SiOCH model surface of methylated a-SiO2 (2.8 Si-CH3/nm², 1.4 OH/nm²), reaction O-H* + Hf(NEtMe)4 → O-Hf(NEtMe)3* + HNEtMe (Hf(NEtMe)4 = tetrakis(ethylmethylamido)hafnium), 1.45 nm² of surface per supercell; HSE06-D3(BJ)//r²SCAN+rVV10 (remark: not checked against measurements; one patch of a glass that a learned potential made; the slab may have a lower form); E(adsorbed products) − E(separated reactants) -2.59 eV; ΔEr for non-interacting reactants going to non-interacting products -1.59 eV; ΔE, separated reactants → separated products, annealed surface -1.78 eV; reaction energy for desorption of the gaseous product 1.00 eV
methyl-terminated OSG (SiCOH) with Me/Si ≈ 0.67 (Si27C18O45H54 cell), reaction Si-O + H2 → Si-H + H-O of one molecule with one Si-O bond, single typical site: bond length 1.64 Å, Si under attack with 3 O and 1 C neighbors, departing O with 2 Si neighbors and a bond angle of 134°; rev-vdW-DF2 on r²SCAN+rVV10 geometries (remark: the same calculation in r2SCAN+rVV10 missed its lab check on reaction energies; the glass is a bond-switching model); energy of the product minus that of the free molecule plus the empty glass 1.13 eV
RhCl(CO)2_ads + SiH3_ads → Rh(CO)2_ads + SiH3Cl_ads over MnP-type RhSi(011) with Si termination (cell axes b < a < c); RPBE//rev-vdW-DF2 (remark: this method puts whole depositions too far uphill); surface reaction energy ΔE, each adsorbate in its own cell 0.14 eV
bare tungsten(110), reaction SiH2(NEt2)2 → SiH(NEt2)2* + H* (SiH2(NEt2)2 = bis(diethylamino)silane) at a full inhibitor layer of (dimethylamino)trimethylsilane (bound by SiMe3(NMe2) → SiC5H14N* + ½ H2; 2.0 per nm²), 1.48 nm² of surface per supercell; rev-vdW-DF2//r²SCAN+rVV10 (remark: not checked against measurements; the inhibitors move aside, over an unknown barrier); E(adsorbed products) − E(separated reactants) -1.23 eV
dissociation of adsorbed CH3C(CH2)CH3 into adsorbed CH3C(CH)CH3 and H on Cu(111); rev-vdW-DF2 (remark: not checked against measurements); surface reaction energy ΔE, each adsorbate in its own cell 0.68 eV
dissociation of adsorbed CHCOH into adsorbed CCOH and H on Ru(10-11); r²SCAN+rVV10//rev-vdW-DF2 (remark: not checked against measurements); surface reaction energy ΔE, each adsorbate in its own cell -0.29 eV
the reaction TiHF3* + H* → TiF3* + H2* on Al-terminated Al3Ti(110); RPBE//rev-vdW-DF2 (remark: this method puts whole depositions too far uphill); surface reaction energy ΔE, each adsorbate in its own cell 0.51 eV
decomposition of surface-bound CH to surface-bound carbon and hydrogen atoms on nickel/silicon-terminated NiSi(111); r²SCAN+rVV10//rev-vdW-DF2 (remark: not checked against measurements; the surface itself rearranges); surface reaction energy ΔE, each adsorbate in its own cell 0.24 eV